Calculations on hexagonal CaO<sub>2</sub>H<sub>2</sub> in P6<sub>3</sub>mc with PBE yield a formation energy of -1.70 eV/atom. In experiments on CaO2H2 (portlandite, P-3m1), the formation enthalpy is -986.09 kJ/mol (298 K).